With LAK on r2SCAN geometries, we obtain for a Zn atom (neighbours O at 1.93, 1.95 and 2.10 Å; H at 1.60 Å; nearest metal Ga at 2.78 Å; 1.6 Å from the defect) at interstitial H (charge -1; as H on metal; nearest metals Zn at 1.6 Å, Ga at 2.0 Å, Zn at 2.2 Å, Zn at 2.8 Å and Ga at 2.9 Å) in a-InGaZnO4 (cooling rate 3 K/ps) (remark: such values missed their lab check; a learned potential made the glass; usually not the lowest form at this charge) a ⁶⁷Zn quadrupolar coupling constant C_Q of 35.0 MHz and an electric field gradient asymmetry parameter of 0.37.